DFT results

Hf₃SnO₈ (P2, monoclinic); DFT-r2SCAN; lattice thermal conductivity along a at 300 K by the Boltzmann equation in r2SCAN: 13.01 W/(m K); lattice thermal conductivity along b at 300 K by the Boltzmann equation in r2SCAN: 8.49 W/(m K); lattice thermal conductivity along c at 300 K by the Boltzmann equation in r2SCAN: 12.74 W/(m K); free path beyond which half of the heat is carried at 300 K by the Boltzmann equation in r2SCAN: 58.7 nm; mean lattice thermal conductivity with one isotope of each element at 300 K by the Boltzmann equation in r2SCAN: 11.48 W/(m K); share of the heat-carrying phonons' scattering that is by four-phonon collisions at 300 K by the Boltzmann equation in r2SCAN: 2.8 %